Simulation summary

Ga4As3Bi (P-43m) by PBEsol => volume 25.0 Å³ per atom
K4Au2PBi (Amm2) by HSE06 => volume 32.8 Å³ per atom
rhenium hexachloride (P-31m) by r2SCAN+rVV10 => volume 23.6 Å³ per atom
TiRu5Al4 (P4/mmm), at 10 GPa by PET-OMat-S (machine-learned potential) => volume 13.2 Å³ per atom